Formula	Case	Method	Remark	¹⁷O C_Q [MHz]
amorphous InGaZnO4	O atom (bonded to 2 Ga and 1 Zn; 3.83 Å from the defect) at an O vacancy holding one H (charge -1; as H on metal; the missing O was bonded to 2 In, 1 Ga and 1 Zn; nearest metals In at 1.8 Å, Zn at 1.9 Å, Ga at 2.3 Å, In at 2.6 Å and Zn at 3.0 Å)	LAK on r2SCAN geometries	such values missed their lab check; a learned potential made the glass; it may ionize in a larger cell; metals trap two of the electrons, and in HSE06 such forms are almost never as stable as charge +1	5.38